Simulation summary

[r²SCAN] monoclinic Cu2Zn7Ga2 (space group C2/m): abs. cross section per particle volume (small sphere in water, 400–700 nm) = 6.3 μm²/μm³, abs. cross section per particle volume (small sphere in water, 700–1350 nm) = 2.1 μm²/μm³